Calculated properties

PBE predicts that RhCu2Al3 (space group Fmm2) has a density of electronic states g(E) within roughly 0.2 eV on either side of the Fermi level of 0.390 states/eV per atom.